First-principles data

ωB97X-D3(BJ) predicts that gaseous InMe2(dmae)⁺ (doublet, cation of: (2-dimethylaminoethoxo)dimethylindium) has a smallest C–In–O bond angle of 99 deg, a largest C–In–O bond angle of 101 deg and a nitrogen–indium–oxygen angle of 74 deg.